Simulation summary

According to PBEsol, CoNi2Si6 (space group I4/mmm, no. 139) has a formation energy from the elements of -0.53 eV per atom.

At the MACE-MPA-0 (machine-learned potential) level, In2Ga2P3Bi (space group Cm, no. 8) shows a formation energy from the elements of -0.17 eV per atom.

At the r2SCAN+D3(BJ) level, Ge2ZrTiO8 (space group C222, no. 21) shows a formation energy from the elements of -2.60 eV per atom.

At the r2SCAN level, HfZr5N6O3 (space group Cm, no. 8) (remark: doubtful: it includes the strain energy of another functional's geometry) shows a formation energy from the elements of -2.39 eV per atom.

At the r2SCAN level, GaInP2 (space group Pm) (remark: doubtful: it includes the strain energy of another functional's geometry) shows a formation energy from the elements of -0.42 eV per atom.

According to r2SCAN, Ti3Co3Ge2Si (space group P-6, no. 174) (remark: doubtful: it includes the strain energy of another functional's geometry) has a formation energy from the elements of -0.61 eV per atom.

According to LDA, Co3AlFe2 (space group P-3m1, no. 164) (remark: doubtful: it includes the strain energy of another functional's geometry) has a formation energy from the elements of -0.21 eV per atom.

According to PBEsol, FeAs4 (space group C2/c, no. 15) has a formation energy from the elements of -0.13 eV per atom.

According to PET-MAD-S 1.6+D3(BJ) (machine-learned potential), W2MoS5Se (space group Cm, no. 8) has a formation energy from the elements of -0.97 eV per atom.

According to PET-OMAD-S (machine-learned potential), CuGaI2Br2 (space group C2/m, no. 12) (remark: doubtful: it includes the strain energy of another functional's geometry) has a formation energy from the elements of -0.52 eV per atom.

According to PBEsol, Hg4S2TeSe (space group Pm) has a formation energy from the elements of -0.15 eV per atom.

At the PET-OMAD-S+D3(BJ) (machine-learned potential) level, AlIn3As2Sb2 (space group Fmm2) shows a formation energy from the elements of -0.07 eV per atom.

According to r2SCAN+D3(BJ), a 2D sheet of Janus SnSSe (space group P3m1, no. 156) (layer count 1) (remark: doubtful: it includes the strain energy of another functional's geometry) has a formation energy from the elements of -0.42 eV per atom.

According to PET-MAD-S 1.6 (machine-learned potential), a sheet of Pb3Si2C3 (space group P3m1) (1 layer) (remark: doubtful: it includes the strain energy of another functional's geometry) has a formation energy from the elements of 0.58 eV per atom.

At the r2SCAN+rVV10 level, Ga2Al2PAs3 (space group R3m, no. 160) (remark: doubtful: it includes the strain energy of another functional's geometry) shows a formation energy from the elements of -0.53 eV per atom.

At the LDA level, Fe2Co3Cu3 (space group P4mm, no. 99) (remark: doubtful: it includes the strain energy of another functional's geometry) shows a formation energy from the elements of 0.11 eV per atom.